Computed values

amorphous InGaZnO4 of low density (5.53 g/cm³), O atom (bonded to 1 In, 1 Ga and 1 Zn at 1.82 to 2.15 Å), defect-free, quenched sample 4 / LAK on r²SCAN geometries (remark: such values missed their lab check; a learned potential made the glass) / quadrupole coupling C_Q of ¹⁷O 5.49 MHz